Simulation summary

| compound | symmetry | case | method | mean distance from Al to 2 O neighbours (for the defect's Al) [Å] |
|---|---|---|---|---|
| α-quartz SiO2 | P3221 | Al on Si's site next to S on O's site, charge +2, C1 symmetry | HSE06 at r2SCAN's lattice | 1.680 |